First-principles data

Compound  Symmetry  Theory  Atomic volume [Å³/atom]
GdAgCuI5  No. 4  r²SCAN  36.9